Simulation summary

crystal	space group	method	hole mass (harmonic mean over directions) [m_e]
rock-salt SrTe	Fm$\bar{3}$m, #225	PBEsol	0.328
monoclinic PbK$_2$GeO$_4$	C2, #5	LDA	2.863